Computed values

Al4ZrTiO10 (space group Amm2) by DFT-LDA -> hole effective mass (harmonic mean over directions) 1.068 m_e